Calculated properties

Na$_{24}$Er$_{7}$SbBr$_{48}$ (P$\bar{1}$) by HSE06 (remark: 4f levels left out) -> theoretical SOC-corrected band gap 3.81 eV
alpha-LiNbWO$_{6}$ by r2SCANh -> magnetic moment per atom 0.00 Bohr magnetons per atom